orthorhombic SnAg2SeS2 (Cmc21) by r2SCAN+rVV10 => shear modulus of elasticity 10.5 GPa, Young's modulus E 29.6 GPa, Poisson's ratio σ 0.41, mass per unit volume 5.26 g/cm3, modulus of hydrostatic compression 53.2 GPa, universal anisotropy index A^U 0.20
triclinic Cs2PS5 (P-1) by r2SCAN+rVV10 => E_hull 0.0 meV/atom, cohesive energy per atom 3.48 eV/atom, mass per unit volume 3.11 g/cm3
monoclinic boron oxyfluoride (Cm) by r2SCAN+rVV10 shifted to the HSE06 gap => refractive index for 589 nm light polarised at an angle of 42° to the a-axis 1.38, 589 nm refractive index for polarization 47° off the c-axis 1.48, n (E ∥ b, λ = 589 nm) 1.54
orthorhombic AuS2Br (C2221) by r2SCAN+rVV10 => average electron effective mass 0.59 mₑ